Computed values

hydroxylated α-cristobalite SiO₂(101) (single silanols, 4.9 OH/nm²), reaction O-Zr(NMe2)(OH)2* + H2O → O-Zr(OH)3* + HNMe2 (co-reactant's ligand exchange; following O-H* + Zr(NMe2)4 → O-Zr(NMe2)3* + HNMe2 and then O-Zr(NMe2)3* + H2O → O-Zr(NMe2)2(OH)* + HNMe2 and then O-Zr(NMe2)2(OH)* + H2O → O-Zr(NMe2)(OH)2* + HNMe2; the grafted Zr is bonded to one O and one OH of the surface), periodic cell with a 1.63 nm² cross section by r2SCAN+rVV10 → ΔZPE‡ relative to the adsorbed pre-reaction complex -0.10 eV, zero-point vibrational energy (ZPVE) correction to the transition state energy with respect to the isolated reactants 0.01 eV, zero-point energy correction to the adsorption energy before reaction 0.11 eV, ZPE contribution to ΔE_rxn (separated products relative to separated reactants) 0.06 eV